First-principles data

Ba3Fe2GeO9 (P-3m1) by SevenNet-l3i5 (machine-learned potential) → single-crystal elastic constant C44 37.01 GPa, Poisson's ratio (Voigt–Reuss–Hill average) 0.336, polycrystalline longitudinal elastic wave velocity v$_l$ 5.328 km s⁻¹, aggregate shear-wave velocity V$_S$ 2.646 km s⁻¹, θ$_D$ from the mean sound velocity 374.0 K
NbWSe2Te2 (P3m1), +1% biaxial strain in the (0001) plane by r2SCAN+rVV10 → relative change in the (0001) interplanar spacing -0.458 %
YbZnSbF (P4/nmm) by HSE (remark: 4f levels left out) → calculated band gap 1.03 eV
MoIr$_2$Co (Cmcm), +0.75% isotropic strain within the (001) plane by SG4 → cell volume per atom 13.4 Å3/atom